Simulation summary

According to optB86b-vdW, monolayer AlSe isostructural with GaSe, on a monolayer of polar Ga2Se3 isostructural with α-In2Se3 (1×1 on 1×1 cells, the polar layer strained to fit, as the polar layer's dipole switches from away from GaSe-type AlSe to toward it) (remark: not checked against measurements; sensitive to the choice of valence shells) has a change in energy of 0.79 meV/Å².